| crystal | system | method | remark | density of states within about 0.2 eV of the Fermi energy [states/eV per atom] |
|---|---|---|---|---|
| PdIn₂ | film, in (010) orientation,, t_film ≈ 7 Å, surface ∥ parent {100}_tet, Au replacing the outermost In | WC | doubtful | 0.419 |